Ce1 Na4 Sc3 Se8 (R-3m, No. 166) was studied in r2SCAN, where its spin splitting between the valence band edges equals 1.47 eV and its opposite-spin CBM relative to the overall CBM equals 0.02 eV. Within r2SCAN, Hf3PtAu2Zn3 (P-62m) is found to have a mean imaginary part of the interband dielectric function from 800 to 2500 nm of 29. Within r2SCAN, Ca1 Cl2 (Pbca, No. 61) is found to have a hole effective mass along [100] of 4.9 m_e, a hole effective mass along the c axis of 5.2 m_e and an effective hole mass parallel to b of 22 m_e. Au1 S1 Tl1 (Pmma, No. 51) was studied in r2SCAN+rVV10, where its DOS-weighted average of E − E_VBM over occupied S 3p states equals -3.12 eV. Within r2SCAN, V3 W1 (Fm-3m, No. 225) is found to have a Fermi-level density of states g(E_F) in the presence of SOC of 1.19 per eV per atom and a cohesive energy including spin-orbit coupling of 5.41 eV atom⁻¹. Within r2SCAN, Sc4Rh2CuGa (R-3m) is found to have an abs. cross section per particle volume (small sphere in water, 400–700 nm) of 20 μm²/μm³ and an abs. cross section per particle volume (small sphere in water, 700–1350 nm) of 8.7 μm²/μm³. Within HSE06, C₉H₁₃Cl₂CoNS₂ (P-1, No. 2) is found to have a theoretical direct gap E_g^dir of 3.55 eV. Within r2SCAN+rVV10, Ge2 Sb2 Sr5 (Cmce, No. 64) is found to have a mean Bader charge on strontium atoms of 1.36 e, a mean Bader charge on germanium atoms of -1.41 e and a mean Bader charge on antimony atoms of -2.00 e. Ce2 Np1 Rb3 S6 (C2/m, No. 12) was studied in r2SCAN+rVV10, where its minimum neptunium–sulfur bond distance d_min equals 2.84 angstrom, its minimum cerium–sulfur bond distance d_min equals 2.87 angstrom and its minimum rubidium–sulfur bond distance d_min equals 3.33 angstrom. Within r2SCAN, HfTa3N6 (P21/m) is found to have a mean Bader atomic volume of hafnium of 10.3 Å^3, a mean Bader atomic volume of tantalum of 9.8 Å^3 and a mean Bader atomic volume of nitrogen of 11.5 Å^3. Within r2SCAN, CaY4Pd15 (P4/mmm) is found to have a reflectance at 450 nm of 56 %, a reflectance at 550 nm of 49 %, a reflectance at 633 nm of 41 % and a reflectance at 650 nm of 41 %. C1 La1 Mo1 Si2 W1 (Pmmm, No. 47) was studied in r2SCAN, where its 44 component of the elastic stiffness tensor in Voigt notation equals 101 GPa, its 55 component of the elastic stiffness tensor in Voigt notation equals 98.0 GPa and its 66 component of the elastic stiffness tensor in Voigt notation equals 102 GPa.